ordered Si₀.₂₅Ge₀.₇₅C, two-dimensional crystal
functional: revTPSS
E_vac − E_CBM: 2.6 eV